First-principles data

crystal; space group; case; method; result
cubic Rb2AgInBr6 (rubidium silver indium bromide); #225; +2.4% biaxial strain in the (001) plane; GGA-PBEsol; "calculated density 4.395 g cm⁻³; average nearest-neighbor distance 2.912 Å; shortest bond length from Br to its first coordination sphere 2.641 Å; maximum first-shell bond length around bromine 2.861 Å; out-of-plane strain ε_⊥ for the (001) orientation -1.688 %"
WSi; Cmmm; -; r²SCAN; "calculated density 12.29 g cm⁻³; average nearest-neighbor distance 2.541 Å; unit cell dimension a 3.262 Å; b 4.504 Å; cell length c 3.897 Å; average distance from the W site to its 12 nearest neighbors 2.767 Å"
trigonal NbPtSSe3; #156; -; PBE+D3(BJ); "calculated density 7.557 g cm⁻³; average nearest-neighbor distance 2.518 Å; unit cell dimension a 3.563 Å; cell length c 11.13 Å; average distance from the Nb site to its 6 nearest neighbors 2.568 Å"
cubic TiVF6Cl2; #225; -; GGA-PBE; "calculated density 3.586 g cm⁻³; average nearest-neighbor distance 2.141 Å; unit cell dimension a 8.070 Å; average distance from the Ti site to its 6 nearest neighbors 1.944 Å"